Calculated properties

Calculations on the (100) surface of AgInCuSn (Pmn21) (6.2 Å film) with DFT (PBEsol) yield a mean nearest-neighbour distance of 2.614 Å, a distance between the top and bottom atomic planes of the slab of 4.675 Å and a smallest interatomic separation of 2.541 Å. With DFT (PBEsol), we obtain for Ga4AsP3 (P-43m) a volume per atom of 20.7 A^3/atom. With DFT (PBE), we obtain for a neutral F interstitial in rutile GeO2 (P42/mnm) (24-atom cell, O-rich) an energy of formation of 3.21 eV. Calculations on an Al atom occupying a Mg lattice site (AlMg) (site 2 of 3) in Mg6ZnS7 (No. 166) (Al doping level: 5.56%) with B3LYP (remark: doubtful) yield a calculated maximum gap around the Fermi energy of 2.502 eV, a net spin magnetization integrated over the cell of 0.499 μ_B and a max. atomic spin moment ms of 0.049 μ_B. With DFT (r2SCAN), we obtain for MgCdGe2As4 (No. 82) a ρ of 4.839 g/cm³, a mean nearest-neighbour distance of 2.489 Å, an a of 5.969 Å, a c-axis length of 11.20 Å, a mean nearest-neighbour (NN) distance of cadmium for a coordination number of 4 of 2.654 Å and a mean nearest-neighbour (NN) distance of magnesium for a coordination number of 4 of 2.607 Å. With PW91, we obtain for Sr3Zr2SnO9 (Cmmm) (remark: doubtful: it includes the strain energy of another functional's geometry) a formation energy per atom of -3.01 eV/atom. Calculations on the Si3CSn2(010) surface (No. 44) (11.8 Å thin film) with rSCAN yield a calculated electronic band gap of 0.00 eV. With DFT (PBE), we obtain for the TiTa2Nb2N5(100) surface (No. 12) (3.5 Å thin film) a density of electronic states g(E) within roughly 0.2 eV on either side of the Fermi level of 0.361 states/eV per atom. With hybrid DFT (HSE06), we obtain for a neutral vacancy on the Ga sublattice (VGa) (site 1 of 2) in ScGa2AlN4 (No. 156) (supercell size: 32 atoms) a max. atomic spin moment ms of 0.570 μ_B. Calculations on the CaBeZnGe2(100) surface (No. 129) (4.0 Å thin film) with DFT (LDA) yield a mean nearest-neighbour distance of 2.444 Å, a distance between the top and bottom atomic planes of the slab of 2.508 Å and a smallest interatomic separation of 2.258 Å. With HSE06@PBE, we obtain for a (0001) film of Si3N4 (about 7 Å thick, with P for the outermost N) a calculated electronic band gap of 2.78 eV. Calculations on a Ta atom occupying a Mo lattice site (TaMo) in a sheet of MoS2 (site fraction 1/12) with DFT (PBE) yield an a of 3.202 Å, a geometric thickness (center to center of the outermost atoms) of 3.139 Å, an average nearest-neighbor distance at the 6-coordinate dopant site of 2.456 Å and a ΔA_atom/A_atom of 1.225 %. Calculations on the rutile HfO2(001) surface (No. 136) (4.8 Å thin film) with DFT (PBE) yield a surface energy σ of 2.39 J/m^2. With HSE06@PBE, we obtain for ordered MgS0.5Se0.5 (No. 123) a calculated electronic band gap of 3.12 eV. Calculations on ordered Sn0.2Si0.3Ge0.5 (No. 119) with DFT (PBEsol) yield an a of 4.075 Å and a c-axis length of 28.97 Å. With DFT (PBEsol), we obtain for the TaNbN(11-20) surface (No. 156) (4.6 Å thin film) a work function of 3.58 eV.